| Compound | System | Functional | Remark | Quadrupole coupling C_Q of ⁶⁷Zn [MHz] |
|---|---|---|---|---|
| gallium zinc oxide (amorphous, 1 Ga per 5 Zn) | Zn atom (bonded to 3 O and 1 H; to 4 O without the defect; 1.90 Å from the defect) at an O vacancy holding one H (charge -1; as H on metal; the missing O was bonded to 2 Ga and 1 Zn; nearest metals Ga at 1.6 Å, Zn at 2.0 Å, Ga at 2.9 Å, Zn at 3.0 Å and Zn at 3.3 Å) | LAK on r2SCAN geometries | such values missed their lab check; a learned potential made the glass; metals trap two of the electrons, and in HSE06 such forms are almost never as stable as charge +1 | 28.4 |
| gallium zinc oxide (amorphous, 1 Ga per 1 Zn) | Zn atom (bonded to 4 O; 2.89 Å from the defect) at an O vacancy (charge 0; the missing O was bonded to 1 Ga and 2 Zn; nearest metals Ga at 1.5 Å, Zn at 1.6 Å, Zn at 1.8 Å, Zn at 2.9 Å and Zn at 3.8 Å) | HSE06 on r2SCAN geometries | such values missed their lab check; a learned potential made the glass | 27.3 |
| indium zinc oxide (amorphous, 1 In per 3 Zn) | Zn atom (bonded to 4 O; 3.76 Å from the defect) at an O vacancy (charge 0; the missing O was bonded to 4 Zn; nearest metals Zn at 1.6 Å, Zn at 1.8 Å, Zn at 1.9 Å, Zn at 2.1 Å and Zn at 3.5 Å) | LAK on r2SCAN geometries | such values missed their lab check; a learned potential made the glass; the sign means little, as η is near 1 | 20.4 |
| amorphous In-Ga-Zn-O (In:Ga:Zn = 1:3:6) | Zn atom (bonded to 4 O; 3.90 Å from the defect) at an O vacancy with one H 2.3 Å away (charge -1; as H on metal; the missing O was bonded to 1 Ga and 3 Zn; the metals nearest to the vacant site are Ga at 1.5 Å, Zn at 1.7 Å, Zn at 1.7 Å, Zn at 2.6 Å and In at 3.4 Å) | LAK on r2SCAN geometries | such values missed their lab check; a learned potential made the glass; metals trap two of the electrons, and in HSE06 such forms are almost never as stable as charge +1 | 20.8 |
| amorphous In-Ga-Zn-O (In:Ga:Zn = 2:1:3) | Zn atom (bonded to 4 O; 3.19 Å from the defect) at interstitial H (charge +1; as a hydroxyl; nearest metals Zn at 2.2 Å, Zn at 2.4 Å, Zn at 2.4 Å, Zn at 2.5 Å and Zn at 3.2 Å) | HSE06 on r2SCAN geometries | such values missed their lab check; a learned potential made the glass; includes a lasting rearrangement of the glass | -14.9 |
| indium zinc oxide (amorphous, 1 In per 2 Zn) | Zn atom (bonded to 4 O; to 5 O without the defect; 2.49 Å from the defect) at interstitial H (charge +1; as a hydroxyl; nearest metals Zn at 2.3 Å, Zn at 2.5 Å, Zn at 2.5 Å, In at 2.6 Å and Zn at 2.7 Å) | LAK on r2SCAN geometries | such values missed their lab check; a learned potential made the glass | 23.0 |
| amorphous In-Ga-Zn-O (In:Ga:Zn = 5:1:6) | Zn atom (bonded to 5 O; 2.74 Å from the defect) at an O vacancy holding two H (charge +2; as one H on metal and a hydroxyl; the missing O was bonded to 1 In and 2 Zn; nearest metals Zn at 1.9 Å, Zn at 2.0 Å, In at 2.2 Å, Zn at 2.7 Å and Zn at 3.1 Å) | HSE06 on r2SCAN geometries | such values missed their lab check; a learned potential made the glass; the sign means little, as η is near 1 | -25.1 |
| gallium zinc oxide (amorphous, 2 Ga per 1 Zn) | Zn atom (bonded to 3 O; 3.92 Å from the defect) at an O vacancy (charge +2; the missing O was bonded to 2 Ga and 1 Zn; nearest metals Ga at 2.3 Å, Zn at 2.3 Å, Ga at 2.4 Å, Ga at 3.1 Å and Ga at 3.4 Å) | HSE06 on r2SCAN geometries | such values missed their lab check; a learned potential made the glass | 53.4 |
| amorphous In-Ga-Zn oxide (In:Ga:Zn = 1:1:4) | Zn atom (bonded to 4 O at 1.95 to 2.07 Å), defect-free, quenched sample 5 | LAK on r2SCAN geometries | such values missed their lab check; a learned potential made the glass; the sign means little, as η is near 1 | -15.7 |
| gallium zinc oxide (amorphous, 1 Ga per 2 Zn) | Zn atom (bonded to 4 O; 3.82 Å from the defect) at an O vacancy holding two H (charge 0; as two H on metals; the missing O was bonded to 1 Ga and 3 Zn; nearest metals Zn at 2.0 Å, Ga at 2.2 Å, Zn at 2.3 Å, Zn at 2.3 Å and Ga at 3.3 Å) | HSE06 on r2SCAN geometries | such values missed their lab check; a learned potential made the glass | -17.4 |
| indium zinc oxide (amorphous, 1 In per 5 Zn) | Zn atom (bonded to 4 O; 3.77 Å from the defect) at an O vacancy with one H 2.6 Å away (charge +1; as H on metal; the missing O was bonded to 1 In and 3 Zn; the metals nearest to the vacant site are Zn at 2.4 Å, Zn at 2.6 Å, Zn at 2.7 Å, In at 2.9 Å and Zn at 3.1 Å) | HSE06 on r2SCAN geometries | such values missed their lab check; a learned potential made the glass; includes a lasting rearrangement of the glass; the sign means little, as η is near 1 | -17.2 |
| amorphous In-Zn oxide (In:Zn = 2:1) | Zn atom (bonded to 5 O; 3.06 Å from the defect) at interstitial H (charge -1; as a hydroxyl; nearest metals Zn at 2.5 Å, In at 2.5 Å, Zn at 2.5 Å, In at 2.9 Å and Zn at 3.1 Å) | LAK on r2SCAN geometries | such values missed their lab check; a learned potential made the glass; it may ionize in a larger cell; metals trap two of the electrons, and in HSE06 such forms are almost never as stable as charge +1 | -17.3 |